{"formula": "Zr2Co3Al", "sg": "P63/mmc", "case": "(10-10) surface, 4.4 Å film", "xc": "PBEsol+SOC", "electron work function [eV]": 3.62}
{"formula": "orthorhombic MgHf3N(110) surface", "sg": "Cmcm, no. 63", "case": "9.4 Å thick", "xc": "BEEF-vdW", "electron work function [eV]": 3.50}
{"formula": "trigonal Li3SmBi2(10-10) surface", "sg": "P-3m1, no. 164", "case": "8.1 Å thick", "xc": "PBEsol+SOC", "electron work function [eV]": 3.75}
{"formula": "Mg6Ir2Rh", "case": "(0001) film, about 8 Å thick (on the ordered crystal's own axes), with Ag for the outermost Mg", "xc": "BLYP", "electron work function [eV]": 3.93}
{"formula": "NbNi2", "sg": "Cmcm", "case": "(110) surface, 7.7 Å film", "xc": "PBEsol", "electron work function [eV]": 3.76}
{"formula": "tetragonal TaV5W4(101) surface", "sg": "P4/mmm, no. 123", "case": "9.0 Å thick", "xc": "r2SCAN", "electron work function [eV]": 3.94}
{"formula": "orthorhombic Ti3Ru3Ni2Al2(010) surface", "sg": "Amm2, no. 38", "case": "8.3 Å thick", "xc": "PBEsol", "electron work function [eV]": 4.61}
{"formula": "Ta2CSeTe", "sg": "P3m1", "case": "sheet, 1 layer", "xc": "r2SCAN", "remark": "doubtful", "electron work function [eV]": 5.08}
{"formula": "tetragonal Ti5In4(110) surface", "sg": "I4/mmm, no. 139", "case": "14.3 Å thick", "xc": "r2SCAN", "electron work function [eV]": 4.51}
{"formula": "MgHfAs2", "case": "(11-20) film, about 8 Å thick (on the ordered crystal's own axes)", "xc": "LDA", "electron work function [eV]": 4.51}
{"formula": "bcc Na(111) surface", "case": "9.6 Å thick", "experiment": "Na (bcc, Im-3m): work function = 2.75 eV", "xc": "WC", "electron work function [eV]": 2.55}
{"formula": "tetragonal MgSc3Fe2(101) surface", "sg": "P4/mmm, no. 123", "case": "11.9 Å thick", "xc": "HSE12s", "remark": "doubtful", "electron work function [eV]": 3.35}